Interstitial Ta in wolframite-type ScTaO4 (P2/c) was studied in r²SCAN with HSE06 band edges, where its N_unpaired (q = +5) equals 0.00, its N_unpaired (q = +4) equals 1, its N_unpaired (q = +3) equals 0.00, its N_unpaired (q = +2) equals 1, its N_unpaired (q = +1) equals 0.00 and its N_unpaired (q = 0) equals 1.
Li_{Mg} in cubic Mg3 S4 Zn1 (P-43m, no. 215) was studied in r²SCAN with HSE06 band edges, where its N_unpaired (q = +1) equals 0.00, its N_unpaired (q = 0) equals 1 and its N_unpaired (q = -1) equals 0.00.
Within r²SCAN+rVV10 with HSE06 band edges, Li_{Zn} in orthorhombic Cd2 Se3 Zn1 (Imm2, no. 44) (remark: further charges may be stable) is found to have a N_unpaired (q = 0) of 1 and a N_unpaired (q = -1) of 0.00.
Within r²SCAN with HSE06 band edges, a vanadium dopant on a Zn site in tetragonal O1 S1 Zn2 (I-42d, no. 122) is found to have a N_unpaired (q = +3) of 0.00, a N_unpaired (q = +2) of 1, a N_unpaired (q = +1) of 2 and a N_unpaired (q = 0) of 3.
O_{i} in monoclinic Li5 O5 Ta1 (C2/m, no. 12) was studied in r²SCAN with HSE06 band edges, where its N_unpaired (q = +2) equals 0.00, its N_unpaired (q = +1) equals 1, its N_unpaired (q = 0) equals 0.00, its N_unpaired (q = -1) equals 1 and its N_unpaired (q = -2) equals 0.00.
V_{O} in tetragonal Nb1 O3 Rb1 (P4mm, no. 99) (site 2c at 0.5 0 0.6) was studied in r²SCAN with HSE06 band edges (remark: further charges may be stable), where its N_unpaired (q = +2) equals 0.00 and its N_unpaired (q = +1) equals 1.
Al_{Mg} in columbite-type MgV2O6 was studied in r²SCAN with HSE06 band edges (remark: further charges may be stable), where its N_unpaired (q = +1) equals 0.00 and its N_unpaired (q = 0) equals 1.
Within r²SCAN with HSE06 band edges, Ag_{Bi} in tetragonal Ag1 Bi1 Cr2 O8 (I-4, no. 82) (remark: further charges may be stable; By its imaginary polar vibration the perfect crystal would distort at 0 K, and these numbers are for the undistorted form) is found to have a N_unpaired (q = 0) of 0.00, a N_unpaired (q = -1) of 1 and a N_unpaired (q = -2) of 0.00.
Within r²SCAN with HSE06 band edges, N_{Se} in monoclinic Cd1 Cu2 Se3 Si1 Te1 (Cm, no. 8) (site 2a at 0.89 0 0.74) is found to have a N_unpaired (q = 0) of 1 and a N_unpaired (q = -1) of 0.00.
Within r²SCAN+rVV10 with HSE06 band edges, Co_{Mg} in monoclinic Cd2 Mg2 Se1 Te3 (C2, no. 5) is found to have a N_unpaired (q = +1) of 4, a N_unpaired (q = 0) of 3 and a N_unpaired (q = -1) of 2.
V_{Sn} in cubic Ba2 O6 Sn1 Ti1 (Fm-3m, no. 225) was studied in r²SCAN with HSE06 band edges, where its N_unpaired (q = +2) equals 0.00, its N_unpaired (q = +1) equals 1, its N_unpaired (q = 0) equals 0.00 and its N_unpaired (q = -4) equals 0.00.
Within r²SCAN with HSE06 band edges, Ta_{i} in M-type HoTaO4 is found to have a N_unpaired (q = +5) of 0.00, a N_unpaired (q = +3) of 0.00, a N_unpaired (q = +2) of 1, a N_unpaired (q = +1) of 0.00, a N_unpaired (q = 0) of 1 and a N_unpaired (q = -1) of 0.00.